DFT results

compound	symmetry	system	method	remark	result
Ti3B3N	Cmcm	(001) surface, 7.5 Å film	hybrid DFT (HSE06)	-	D(E) averaged from about 0.2 eV below to about 0.2 eV above EF 0.344 states/eV per atom
WMo3Ta4N4	I4mm	-	PET-OMat-S (machine-learned potential)	-	polycrystalline transverse sound velocity 3.384 km s⁻¹; elastic-constant Debye temperature TD 482.9 K
Fe5Si(101) surface	P4/mmm	film thickness 10.6 Å	SevenNet-0 (machine-learned potential)	-	surface energy per unit area 1.81 J/m²
Al4NPAs2	Pmm2	-	DFT (PBEsol)	-	ΔEf -0.54 eV atom⁻¹
ZnCd4S4Te	I-4m2	As incorporated on the S sublattice (next to 4 Cd), 1 out of 12	hybrid DFT (HSE06)	-	calculated largest energy gap near the Fermi level 1.339 eV; calculated energy separation between the highest filled and lowest empty states 0.000 eV
Sn2Sc2Mg(100) surface	P4/mbm	film thickness 7.4 Å	hybrid DFT (HSE06)	-	work function 3.48 eV
merenskyite (PdTe2)	-	Ca incorporated on the Pd sublattice, 1 out of 9	r2SCAN+SOC	-	D(E) averaged from about 0.4 eV below to about 0.4 eV above EF 0.490 states/eV per atom
Al3In3P2As4	C222	neutral Al on the In site (next to 2 As and 2 P), 24 atoms per supercell, pure elements as reference	DFT (r2SCAN)	-	formation energy -0.48 eV
Co2Ni8Zn	C2/m	-	HISS	doubtful: the cells may be in different spin or electronic states, so their differences needn't come from the stated change	magnetization M 0.84 μ_B/atom
SnCu2S2Se	Cmc21	-	optB86b-vdW	doubtful: it includes the strain energy of another functional's geometry	ΔEf -0.36 eV atom⁻¹
MgZrZnSn	P-1	-	DFT (r2SCAN)	-	elastic-constant Debye temperature TD 365.8 K
WLiRbO4(100) surface	I-4	film thickness 8.6 Å	SG4	-	ionization energy 6.70 eV
Sc2YN3	Pmmn	Al incorporated on the Sc sublattice (site 1 of 2), 1 out of 8	r2SCAN+rVV10	-	ΔE_sub 2.70 eV
RbCsH2Br3Cl	C2	-	DFT (r2SCAN)	-	elastic-constant Debye temperature TD 132.6 K
Sr2P2O7	C2/m	-	DFT (PBEsol)	-	incompressibility 81 GPa
MgAu8Ga2	P-1	neutral Au vacancy (site 1 of 4), 33-atom cell, from the pure elements	hybrid DFT (HSE06)	doubtful: it includes the strain energy of another functional's geometry	formation energy 0.40 eV
AgPtO2(001) surface	P2/m	film thickness 8.4 Å	DFT (PBEsol)	-	surface energy per unit area 0.54 J/m²
CdBeSSe(11-20) surface	P3m1	film thickness 13.3 Å	DFT (PBEsol)	-	E_vac − E_CBM 3.73 eV
ZrSc3N4	Cmmm	O incorporated on the N sublattice (next to 4 Sc and 2 Zr), 1 out of 16	HISS	-	D(E) averaged from about 0.4 eV below to about 0.4 eV above EF 0.145 states/eV per atom
Zr5YN6	C2/m	neutral interstitial H atom, 36 atoms per supercell, pure elements as reference	r2SCAN+rVV10	doubtful: it includes the strain energy of another functional's geometry	formation energy 1.22 eV
CrMo4(110) surface	I4/m	film thickness 9.7 Å	r2SCAN+rVV10	-	D(E) averaged from about 0.2 eV below to about 0.2 eV above EF 0.851 states/eV per atom
NbYO4(010) surface	P2/c	film thickness 16.2 Å	DFT (r2SCAN)	-	E_vac − E_CBM 3.77 eV
Ca2AsH(001) surface	P4/nmm	film thickness 8.1 Å	DFT (PBEsol)	-	surface energy per unit area 0.59 J/m²
Al4P3As	P3m1	-	DFT (PBEsol)	-	elastic constant C13 43.24 GPa; elastic constant C33 165.1 GPa; elastic constant C44 34.35 GPa; ν_VRH 0.282; theoretical Vickers hardness (Hv, empirical model) 6.397 GPa; polycrystalline longitudinal sound velocity 7.161 km s⁻¹
Sc2Cu5NiGe	Cm	-	DFT (r2SCAN)	-	D(E) averaged from about 0.4 eV below to about 0.4 eV above EF 0.448 states/eV per atom; Sc2Ni6Ge–Sc2Cu6Ge mixing energy (C2/m endmembers as reference) -12.57 meV per atom
Sc5MgSe6(010) surface	C2/m	film thickness 5.7 Å	hybrid DFT (HSE06)	-	D(E) averaged from about 0.2 eV below to about 0.2 eV above EF 0.398 states/eV per atom
Hg2NaRbBr6(11-20) surface	R-3	film thickness 7.1 Å	DFT (PBEsol)	doubtful: the cells may differ in a second way, such as a distortion that only some of them made, so their differences needn't come from the stated change	calculated band-gap energy 2.58 eV
HgCdBeTe3	Cm	neutral vacant Be site, 36-site supercell	hybrid DFT (HSE06)	-	calculated largest energy gap near the Fermi level 1.430 eV; calculated energy separation between the highest filled and lowest empty states 0.000 eV
Al5Cu4Co(100) surface	C2/m	film thickness 10.0 Å	hybrid DFT (HSE06)	-	calculated band-gap energy 0.00 eV
Cu3Fr3Sb2	R-3m	-	DFT (PBEsol)	-	calculated band-gap energy 1.11 eV
RhSbS	P213	-	DFT (PBEsol)	-	V/N 18.1 Å^3/atom
Ni3Pd(010) surface	C2/m	film thickness 7.7 Å	DFT (r2SCAN)	-	surface energy per unit area 2.13 J/m²